Computed values

Ba2TiTaO6 (P4/mmm) was studied in LDA, where its formation energy equals -3.42 eV per atom.

Within AM05, cubic SnTe is found to have a formation energy of -0.30 eV per atom. As measured, it has a formation enthalpy of -60.7 kJ/mol (298 K).